Sc$_2$Pd$_3$Si$_2$ (space group Pbam, no. 55)
functional: DFT (r2SCAN)
field gradient Vzz (Sc): 1.75 ×10²¹ V/m²
field gradient's asymmetry (Sc): 0.77
quadrupole coupling size (Sc): 9.29 MHz
highest NQR line (Sc): 1.86 MHz
field gradient Vzz (Si): -2.22 ×10²¹ V/m²
field gradient's asymmetry (Si): 0.84